rhombohedral calcium bismuth iodide Ca2BiI in R-3m by DFT (PBEsol) → theoretical smallest direct gap 1.082 eV
tetragonal ordered SrS0.5Te0.5 in P4/mmm, lattice parameters set to Ba2STe values by PBEsol+SOC → theoretical smallest direct gap 2.000 eV